First-principles data

At the r2SCAN+rVV10 level, the band of the O-H stretch of weakly hydrogen-bonded OH bonded to Si (2 modes per cell) at the reacting site before the step O-H* + O-HfBr3* → (O)2HfBr2* + HBr (earlier: HfBr4 binds at O-H and loses Br as HBr) on a-SiO<sub>2</sub> with 4.1 surface OH sites per nm² (1.5 nm² cell) (remark: such values missed their lab check in r2SCAN+rVV10; one small patch, and a learned potential made the glass) shows a lower end of the band's harmonic frequency range of 3699 cm⁻¹, a harmonic vibrational frequency of the band's highest mode of 3732 cm⁻¹, an ω<sub>harm</sub> for an E-field along the surface normal of 3713 cm⁻¹ and a harmonic wavenumber ν̃ probed by an in-plane electric field of 3706 cm⁻¹.

At the r2SCAN+rVV10 level, the band of the antisymmetric deformation of CH3 bonded to Al (2 modes per cell) at the reacting site after the step O-H* + O-AlMe2* → (O)2AlMe* + CH4 (earlier: AlMe3 monomer binds at O-H and loses Me as CH4) on a-InGaZnO<sub>4</sub> with 6.9 surface OH sites per nm² (1.2 nm² cell) (remark: such values missed their lab check in r2SCAN+rVV10; one small patch, and a learned potential made the glass; noisy force constants; the product may have lower forms) shows a lower end of the band's harmonic frequency range of 1431 cm⁻¹ and a harmonic vibrational frequency of the band's highest mode of 1437 cm⁻¹.

According to r2SCAN+rVV10, the band of the bend of OH bonded to two Hf (the 6th highest in wavenumber of 7 such; 2 modes per cell) at the reacting site before the step O-H* + O-Hf(OH)3* → (O)2Hf(OH)2* + H2O (earlier: HfCl4 binds at O-H and loses Cl as HCl, then H2O replaces the grafted group's Cl with OH, releasing HCl (three times)) on hydroxylated monoclinic HfO2(-111), with 2.3 terminal OH and 2.3 bridging OH per nm² (1.3 nm² cell) (remark: such values missed their lab check in r2SCAN+rVV10) has a lower end of the band's harmonic frequency range of 620 cm⁻¹ and a harmonic vibrational frequency of the band's highest mode of 641 cm⁻¹.

At the r2SCAN+rVV10 level, the band of the antisymmetric C-H stretch of CH3 bonded to N (the highest in wavenumber of 3 such; 2 modes per cell) at the reacting site after the step N-H* + Hf(NMe2)4 → N-Hf(NMe2)3* + HNMe2 on amorphous Si3N4 with 4.3 NH2 and 4.3 NH per nm² (1.2 nm² cell) (remark: such values missed their lab check in r2SCAN+rVV10; one small patch, and a learned potential made the glass; the product may have lower forms) shows a lower end of the band's harmonic frequency range of 3116 cm⁻¹ and a harmonic vibrational frequency of the band's highest mode of 3133 cm⁻¹.